r²SCAN+rVV10, Reuss's bound at 300 K gives cubic Rb2SiF6 (Fm-3m, No. 225) a r2SCAN Reuss-averaged bulk modulus at 300 K of 20.4 GPa.
r²SCAN+rVV10, Reuss's bound at 300 K gives BeCN2 (Cm) a r2SCAN Reuss-averaged bulk modulus at 300 K of 108 GPa.
r²SCAN, Reuss's bound at 300 K gives orthorhombic NaBF4 a r2SCAN Reuss-averaged bulk modulus at 300 K of 22 GPa.
r²SCAN+rVV10, Reuss's bound at 300 K gives orthorhombic PdSe2 a r2SCAN Reuss-averaged bulk modulus at 300 K of 26 GPa.